Computed values

Crystal & Symmetry & Case & Functional & Remark & Result \\
\hline
an extra In atom in amorphous Zr41Si11N48 & - & relaxed from the largest voids, mean over sites & r2SCAN meta-GGA & not checked against measurements; a learned potential made the glass; the glass settled further at some sites & dissolution energy relative to bulk In 1.46 eV \\
Ni2Si & Pnma & Y on Si's site, rich limits set by the pure elements or spontaneous vacancies, ignoring other compounds & PBEsol on r2SCAN geometries & not checked against measurements & defect formation energy of dissolved Y, Ni-rich chemical potentials, bulk Y reference 0.35 eV; defect formation energy of dissolved Y, Si-rich chemical potentials, bulk Y reference 2.23 eV \\
an extra Bi atom in amorphous W50Si20N30 & - & relaxed from the largest voids, mean over sites & RPBE on r2SCAN geometries & not checked against measurements; a learned potential made the glass & dissolution energy relative to bulk Bi 2.39 eV \\
ruthenium monosilicide (RuSi) & Pm-3m & Ru-site vanadium & optB86b-vdW on r2SCAN geometries & not checked against measurements; the lone guest isn't fully relaxed & V impurity formation energy, referenced to bulk V and bulk Ru 0.93 eV \\
tantalum nitride (TaN) & P-6m2 & Ta-site Ir (Ir_Ta), rich limits from the elemental reference phases or the onset of spontaneous vacancy formation, neglecting secondary compound phases & RPBE on r2SCAN geometries & not checked against measurements; may not be converged with the cell's size & defect formation energy of dissolved Ir, Ta-rich chemical potentials, bulk Ir reference 4.64 eV; defect formation energy of dissolved Ir, N-rich chemical potentials, bulk Ir reference 2.75 eV \\
niobium disilicide (NbSi2) & P6222 & Nb-site Fe (Fe_Nb) & r2SCAN meta-GGA & not checked against measurements & Fe impurity formation energy, referenced to bulk Fe and bulk Nb 2.41 eV \\
rhodium silicide (RhSi) & Pnma & S bound to the Rh vacancy, S with 4 Si and 1 Rh neighbors, incl. vacancy formation, μ_S from H2S with H2 released, μ_Rh from pure Rh & r2SCAN+rVV10 on rescaled r2SCAN geometries & not checked against measurements & solution energy without ZPE correction 3.29 eV; solution energy including r2SCAN zero-point energy 3.21 eV \\
trinickel silicide (Ni3Si) & Pm-3m & Br bound to the Ni vacancy, Br with 11 Ni and 1 Si neighbors, one Si leaving its site to form the antisite Si_Ni, incl. vacancy formation, μ_Br from Br2(g), μ_Ni from pure Ni & r2SCAN meta-GGA & not checked against measurements & solution energy without ZPE correction 4.80 eV; dissolution energy including zero-point vibrational energy 4.81 eV \\
CoSi2 & Fm-3m & La on Co's site & PBEsol on r2SCAN geometries & not checked against measurements & La impurity formation energy, referenced to bulk La and bulk Co 5.13 eV \\
rhodium aluminide (RhAl) & Pm-3m & Al-site Ir (Ir_Al), rich limits from the elemental reference phases or the onset of spontaneous vacancy formation, neglecting secondary compound phases & RPBE on r2SCAN geometries & not checked against measurements & defect formation energy of dissolved Ir, Rh-rich chemical potentials, bulk Ir reference 1.14 eV; defect formation energy of dissolved Ir, Al-rich chemical potentials, bulk Ir reference 2.72 eV \\
hafnium nitride (HfN) & Fm-3m & Br bound to the Hf vacancy, Br adjacent to 6 N and 4 Hf, including the cost of creating the Hf vacancy, relative to gas-phase Br2 and pure hafnium & r2SCAN meta-GGA & not checked against measurements & solution energy without ZPE correction 6.30 eV; dissolution energy including zero-point vibrational energy 6.33 eV \\
aluminum (Al) & Fm-3m & S bound to a monovacancy, S neighboring 9 Al, incl. vacancy formation, μ_S from H2S with H2 as product & RPBE on rescaled r2SCAN geometries & not checked against measurements & solution energy without ZPE correction 1.03 eV; solution energy including r2SCAN zero-point energy 0.93 eV \\
iridium oxide (IrO2) & P42/mnm & Ir-site Mg (Mg_Ir) & RPBE on r2SCAN geometries & not checked against measurements & Mg impurity formation energy, referenced to bulk Mg and bulk Ir -4.15 eV \\
Ru-Ti compound RuTi & Pm-3m & Ru-site Ca (Ca_Ru), rich limits from the elemental reference phases or the onset of spontaneous vacancy formation, neglecting secondary compound phases & RPBE on r2SCAN geometries & not checked against measurements; may not be converged with the cell's size & defect formation energy of dissolved Ca, Ru-rich chemical potentials, bulk Ca reference 4.60 eV; defect formation energy of dissolved Ca, Ti-rich chemical potentials, bulk Ca reference 3.12 eV \\
added Ti atom in a-HfSiO4 & - & +2 charge state, Fermi level at the middle of the gap, averaged over supercells using the most stable site in each & HSE06 on r2SCAN geometries & not checked against measurements; a learned potential made the glass & dissolution energy with respect to a free Ti atom -6.42 eV \\
added Rh atom in a-Hf2Si2O5N2 & - & -1 charge state, Fermi level at the middle of the gap, averaged over supercells using the most stable site in each & HSE06 on r2SCAN geometries & not checked against measurements; a learned potential made the glass & dissolution energy with respect to a free Rh atom -2.21 eV \\
added Mo atom in a-GeSe & - & in the 0 charge state, mean over the most stable site of each cell & r2SCAN+rVV10 on r2SCAN geometries & not checked against measurements; a learned potential made the glass & dissolution energy relative to bulk Mo 0.34 eV; dissolution energy with respect to a free Mo atom -5.65 eV \\
vanadium nitride (VN) & P-6m2 & N-site Mn (Mn_N), rich limits from the elemental reference phases or the onset of spontaneous vacancy formation, neglecting secondary compound phases & r2SCAN meta-GGA & not checked against measurements & defect formation energy of dissolved Mn, V-rich chemical potentials, bulk Mn reference 4.93 eV; defect formation energy of dissolved Mn, N-rich chemical potentials, bulk Mn reference 7.64 eV \\
Mo-Al compound Mo3Al & Pm-3n & Mo-site Ag (Ag_Mo), rich limits from the elemental reference phases or the onset of spontaneous vacancy formation, neglecting secondary compound phases & optB86b-vdW on r2SCAN geometries & not checked against measurements & defect formation energy of dissolved Ag, Mo-rich chemical potentials, bulk Ag reference 2.37 eV; defect formation energy of dissolved Ag, Al-rich chemical potentials, bulk Ag reference 2.06 eV \\
added Ge atom in a-Si:H (H content 10 at.%) & - & +2 charge state, Fermi level at the middle of the gap, averaged over supercells using the most stable site in each & r2SCAN+rVV10 on r2SCAN geometries & not checked against measurements; a learned potential made the glass; charge or spin leaves the guest in some cells & dissolution energy relative to bulk Ge 0.56 eV; dissolution energy with respect to a free Ge atom -3.50 eV \\
tungsten carbide (WC) & P-6m2 & W-site Fe (Fe_W) & r2SCAN meta-GGA & not checked against measurements & Fe impurity formation energy, referenced to bulk Fe and bulk W 2.53 eV \\
divanadium nitride & P3̄1m, no. 162 & gold-on-nitrogen substitution, lowest-energy inequivalent site, rich limits bounded by the elemental phases or spontaneous vacancy formation, competing compounds not considered & r2SCAN meta-GGA & not checked against measurements & defect formation energy of dissolved Au, V-rich chemical potentials, bulk Au reference 4.80 eV; defect formation energy of dissolved Au, N-rich chemical potentials, bulk Au reference 8.08 eV \\
titanium tantalum nitride (TiTaN2) & I41/amd & Ti-site Bi (Bi_Ti), alloy with ordered site occupancies & PBEsol on r2SCAN geometries & not checked against measurements & Bi impurity formation energy, referenced to bulk Bi and bulk Ti 9.04 eV \\
added Mo atom in a-Na2Si2O5 & - & in the 0 charge state, mean over the most stable site of each cell & r2SCAN+rVV10 on r2SCAN geometries & not checked against measurements; a learned potential made the glass & dissolution energy relative to bulk Mo 3.58 eV; dissolution energy with respect to a free Mo atom -2.41 eV \\
nickel disilicide (NiSi2) & Fm-3m & Si-site Sn (Sn_Si), rich limits from the elemental reference phases or the onset of spontaneous vacancy formation, neglecting secondary compound phases & r2SCAN meta-GGA & not checked against measurements & defect formation energy of dissolved Sn, Ni-rich chemical potentials, bulk Sn reference 1.14 eV; defect formation energy of dissolved Sn, Si-rich chemical potentials, bulk Sn reference 1.30 eV \\
iridium monosilicide (IrSi) & Pnma & Si-site Ag (Ag_Si) & r2SCAN meta-GGA & not checked against measurements & Ag impurity formation energy, referenced to bulk Ag and bulk Si 3.61 eV \\
added Ag atom in a-In2O3 & - & +2 charge state, Fermi level at the middle of the gap, averaged over supercells using the most stable site in each & HSE06 on r2SCAN geometries & not checked against measurements; a learned potential made the glass & dissolution energy with respect to a free Ag atom -2.12 eV \\
Ru-Al compound Ru2Al3 & I4/mmm & P bound to the Al vacancy, lowest-energy Al site, P coordinated by 5 Ru and 5 Al, vacancy formation energy included, P referenced to P2 gas and Al to the pure element & RPBE on rescaled r2SCAN geometries & not checked against measurements & solution energy without ZPE correction -0.80 eV; solution energy including r2SCAN zero-point energy -0.76 eV \\
titanium aluminum nitride (Ti2AlN) & P63/mmc & Ti-site Ag (Ag_Ti) & PBEsol on r2SCAN geometries & not checked against measurements & Ag impurity formation energy, referenced to bulk Ag and bulk Ti 3.36 eV \\
added Ir atom in a-Hf2Si2O5N2 & - & -1 charge state, Fermi level at the middle of the gap, averaged over supercells using the most stable site in each & r2SCAN+rVV10 on r2SCAN geometries & not checked against measurements; a learned potential made the glass & dissolution energy relative to bulk Ir 2.86 eV; dissolution energy with respect to a free Ir atom -4.71 eV \\
amorphous ZrSiO4 & - & one H2O molecule, at one cell's lowest site, centred 1.96 Å from the nearest atom of the undisturbed glass, closest contact H to O 1.60 Å & r2SCAN on r2SCAN+rVV10 geometries & not checked against measurements; a learned potential made the glass; bonds of the glass change; for the intact gas, which may also react with the glass & gas insertion energy E_ins (w.r.t. the free gas, negative for binding) -1.15 eV \\
added Sb atom in a-AlN & - & -1 charge state, Fermi level at the middle of the gap, averaged over supercells using the most stable site in each & r2SCAN meta-GGA & not checked against measurements; a learned potential made the glass & dissolution energy relative to bulk Sb 3.95 eV; dissolution energy with respect to a free Sb atom 1.41 eV \\